Computed values

## CdZnRu4Y6 (space group P4/mmm, no. 123), 1 GPa
PET-MAD-S 1.6 (machine-learned potential) results
atomic volume: 21 Å³/atom

## ZnHg2PbTe4 (space group P-4m2, no. 115)
r2SCAN+rVV10+SOC results
formation energy: -0.2 eV atom⁻¹

## HgSn2Pb2S5 (space group Cm, no. 8), Cm ordering, 62% unlike pairs
DFT (PBEsol) results
atomic volume: 25 Å³/atom

## NbTi2Se3Te3 (space group P3m1, no. 156)
rev-vdW-DF2 results
atomic volume: 24 Å³/atom